Formula	Case	Method	Remark	Arrhenius activation energy for molecular desorption (250 °C) [eV]	log₁₀ of the Arrhenius prefactor for desorption of the intact molecule, in s⁻¹, at 250 °C	Base-10 logarithm of the rate constant for desorption of the intact molecule in s⁻¹ at 150 °C	Base-10 logarithm of the rate constant for desorption of the intact molecule in s⁻¹ at 250 °C	Base-10 logarithm of the rate constant for desorption of the intact molecule in s⁻¹ at 350 °C
OH-terminated amorphous SiO2 (4.1 OH nm⁻²)	bis(cyclopentadienyl)dimethylhafnium adsorbed on a full inhibitor layer of bis(dimethylamino)dimethylsilane (bound by SiMe2(NMe2)2 + H* → SiC4H12N* + C2H7N; 2.1 per nm²), less one molecule per cell,, supercell area of 1.45 nm²	transition-state theory on r2SCAN+rVV10	not checked against measurements; one patch of a glass that a learned potential made; the reference layer relaxed to a lower form; the slab has a lower form; with estimated vibrations	0.71	17.8	9.3	11.0	12.1